DFT results

crystal  symmetry  theory  mean nearest-neighbour (NN) distance of mercury for a coordination number of 2 [Å]  mean nearest-neighbour (NN) distance of zinc for a coordination number of 2 [Å]
Bi4HgZnRb4Cs4  C2/m, monoclinic  HSE06  2.745  2.580